Simulation summary

## Dy on 6H-SiC(0001)
r2SCAN with HSE06 band edges results
remark: this method failed its lab check; 4f levels left out
φ_Bn: 0.64 eV
φ_Bp: 2.27 eV